Calculated properties

strontium copper germanide (Sr2CuGe) (space group R3m, rhombohedral) was studied in DFT-r2SCAN, where its atomic volume equals 33.0 Å^3/atom.